When the reaction Hf(NMe2)4 → C8H23HfN4* + H* (by C-H scission; Hf(NMe2)4 = tetrakis(dimethylamido)hafnium) at a full inhibitor layer of ethanethiol (bound by EtSH → C2H5S* + ½ H2; 6.1 per nm²) on bare W(110) (1.48 nm² cell, gas at 10 Pa) is calculated with transition-state theory on rev-vdW-DF2//r2SCAN+rVV10 (remark: not checked against measurements; other bonds change too; the inhibitors move aside, over an unknown barrier; with estimated vibrations), the log10 of the reverse rate constant in s⁻¹ (250 °C) is 8.9.

We ran transition-state theory on r2SCAN+rVV10 on the reaction O-H* + SiMe3(NEt2) → O-SiMe3* + HNEt2 (SiMe3(NEt2) = (diethylamino)trimethylsilane) on a-SiO2 (4.1 OH/nm²) (10 Pa gas pressure, 1.45 nm² cell) (remark: this method missed its lab check on sticking probabilities; one patch of a glass that a learned potential made; the reference surface relaxed to a lower form; the slab has a lower form) and found that its log10 of the reverse rate constant in s⁻¹ (250 °C) is 1.3 and its log10 of the reaction probability per collision (250 °C) is -2.5.

We ran transition-state theory on ωB97M-V//r2SCAN+rVV10 on the reaction Cl* + SiMe3(NMe2) → NMe2* + SiMe3Cl (SiMe3(NMe2) = (dimethylamino)trimethylsilane) on Si(100)-(2×1), with one Cl on each dimer atom (1.18 nm² cell, gas at 10 Pa) (remark: r2SCAN+rVV10 missed its lab check on sticking probabilities; a higher saddle may lie on the way) and found that its log10 of the reverse rate constant in s⁻¹ (250 °C) is -7.4.

When the reaction BuCHCH2 → C6H11* + H* (by C-H scission, on the surface's metal atoms; BuCHCH2 = 1-hexene) on clean TiN(100) (10 Pa gas pressure, 1.16 nm² cell) is calculated with transition-state theory on r2SCAN+rVV10 (remark: this method missed its lab check on sticking probabilities), the log10 of the reverse rate constant in s⁻¹ (250 °C) is 4.4 and the log10 of the reaction probability per collision (250 °C) is -8.3.

When the reaction Ru(EtCp)(dmpd) → C14H19Ru* + H* (by C-H scission; Ru(EtCp)(dmpd) = (2,4-dimethylpentadienyl)(ethylcyclopentadienyl)ruthenium) at a full inhibitor layer of (dimethylamino)trimethylsilane (bound by SiMe3(NMe2) → SiC5H14N* + ½ H2; 1.9 per nm²), less one molecule per cell, on clean (0001) facet of Ru (10 Pa gas pressure, 1.57 nm² cell) is calculated with transition-state theory on optB88-vdW//r2SCAN+rVV10 (remark: not checked against measurements; an unconfirmed saddle; with estimated vibrations), the log10 of the reverse rate constant in s⁻¹ (250 °C) is 5.5 and the log10 of the reaction probability per collision (250 °C) is 0.0.

We ran transition-state theory on ωB97M-V//r2SCAN+rVV10 on the reaction OH* + triazole → C2H2N3* + H2O (triazole = 1,2,4-triazole) on a-Al2O3 (7.2 OH/nm²) (10 Pa gas pressure, 1.11 nm² cell) (remark: r2SCAN+rVV10 missed its lab check on sticking probabilities; a lower path may exist; one patch of a glass that a learned potential made; other bonds change too; the slab has a lower form) and found that its log10 of the reverse rate constant in s⁻¹ (250 °C) is 11.3 and its log10 of the reaction probability per collision (250 °C) is -1.9.

We ran transition-state theory on HSE06-D3(BJ)//r2SCAN+rVV10 on the reaction N-H* + RuO4 → N-RuO3(OH)* on AlN(0001) with θ(NH2) = 0.75 and θ(NH3) = 0.25 per top-layer Al atom (10 Pa gas pressure, 1.00 nm² cell) (remark: r2SCAN+rVV10 missed its lab check on sticking probabilities; its electronic state is in doubt; the polar slab has an unscreened field) and found that its log10 of the reverse rate constant in s⁻¹ (250 °C) is 6.9.

When the reaction MoCp2H2 → MoH(C5H5)2* + H* (MoCp2H2 = bis(cyclopentadienyl)dihydridomolybdenum) on bare Mo(110) (1.12 nm² cell, gas at 10 Pa) is calculated with transition-state theory on r2SCAN+rVV10 (remark: this method missed its lab check on sticking probabilities; a lower path may exist; the product isn't quite the equation's; the saddle may be that of another motion), the log10 of the reverse rate constant in s⁻¹ (250 °C) is 2.1.

When the reaction Hf(NEtMe)4 → Hf(NEtMe)3* + NEtMe* (Hf(NEtMe)4 = tetrakis(ethylmethylamido)hafnium) on bare amorphous HfO2 surface (10 Pa gas pressure, 1.19 nm² cell) is calculated with transition-state theory on HSE06-D3(BJ)//r2SCAN+rVV10 (remark: r2SCAN+rVV10 missed its lab check on sticking probabilities; crowded by its periodic images; one patch of a glass that a learned potential made), the log10 of the reverse rate constant in s⁻¹ (250 °C) is 0.5 and the log10 of the reaction probability per collision (250 °C) is 0.0.

When the reaction O-H* + HfI4 → O-HfI3* + HI on beta-Si3N4 (0001) with 6.0 OH and 6.0 NH groups per nm² (10 Pa gas pressure, 1.50 nm² cell) is calculated with transition-state theory on HSE06-D3(BJ)//r2SCAN+rVV10 (remark: r2SCAN+rVV10 missed its lab check on sticking probabilities; a lower path may exist; the slab has a lower form), the log10 of the reverse rate constant in s⁻¹ (250 °C) is 3.7 and the log10 of the reaction probability per collision (250 °C) is -2.5.

We ran transition-state theory on optB88-vdW//r2SCAN+rVV10 on the reaction C6H4N3* + H2 → benzotriazole + H* at a full inhibitor layer of benzotriazole (bound by benzotriazole → C6H4N3* + ½ H2; 4.7 per nm²) on clean (111) facet of Cu (10 Pa gas pressure, 1.48 nm² cell) (remark: r2SCAN+rVV10 missed its lab check on layers' densities and losses) and found that its log10 of the reverse rate constant in s⁻¹ (250 °C) is 5.2 and its log10 of the reaction probability per collision (250 °C) is -8.9.

When the reaction HfCpCl3 → Hf(C5H5)Cl2* + Cl* (HfCpCl3 = trichloro(cyclopentadienyl)hafnium) on hydroxylated ZrO2(-111) in the monoclinic phase, with 4.5 bridging OH/nm² (10 Pa gas pressure, 1.33 nm² cell) is calculated with transition-state theory on rev-vdW-DF2//r2SCAN+rVV10 (remark: this method missed its lab check on sticking probabilities), the log10 of the reverse rate constant in s⁻¹ (250 °C) is 3.7.